DFT results

Compound & Symmetry & Theory & Remark & Formation energy [eV per atom] & expt. \\
\hline
Ru4WTa5 & P4/mmm, No. 123 & BLYP & doubtful: it includes the strain energy of another functional's geometry & -0.26 & - \\
PbCaSr2S4 & P2/m, No. 10 & LDA & doubtful: it includes the strain energy of another functional's geometry & -1.87 & - \\
BiSeCl & Pnma, No. 62 & rev-vdW-DF2 & - & -0.73 & - \\
Sn2AlCu7Pd2 & Imm2, No. 44 & BLYP & doubtful: it includes the strain energy of another functional's geometry & -0.02 & - \\
InGaAl4P2Sb4 & Cm & PBEsol & - & -0.20 & - \\
Zn2MoTa2 & P4/mbm, No. 127 & PET-OMAD-S (machine-learned potential) & - & 0.08 & - \\
Y2SSeH2 & P-3m1, No. 164 & HSE06 & - & -1.67 & - \\
MgBeGe2P3Sb & P1 & HSE06 & - & -0.21 & - \\
Au2Ti2C & R-3m, No. 166 & mBEEF & doubtful: it includes the strain energy of another functional's geometry & -0.62 & - \\
Cr5Ti3 & Im-3m, No. 229 & PBEsol & - & 0.09 & - \\
CuAg3 & R-3m, No. 166 & PBEsol & - & 0.06 & - \\
CoW3Mo2Ta6 & Immm, No. 71 & PET-OMat-S (machine-learned potential) & - & -0.12 & - \\
La4PdPt3P2As2O4 & Fmm2 & MACE-MPA-0 (machine-learned potential) & - & -1.96 & - \\
GaAgTe2 & R3m, No. 160 & r²SCAN & - & -0.24 & GaAgTe2 (I-42d): formation enthalpy -140.2 kJ/mol \\
W2SrO6 & C2/m, No. 12 & LDA & doubtful: it includes the strain energy of another functional's geometry & -2.71 & - \\
Hf3PbO7 & P2_1/m, No. 11 & SevenNet-l3i5+D3(BJ) (machine-learned potential) & - & -3.13 & - \\